Calculated properties

| formula | symmetry | functional | result |
|---|---|---|---|
| C15 ZrMo2 | Fd-3m | phonons alone in r²SCAN, at 300 K | mean free path of electrons at 300 K 10.0 nm |
| Th4In3 intermetallic | I-43d, No. 220 | DFT (r2SCAN) | volume 31 Å³ per atom |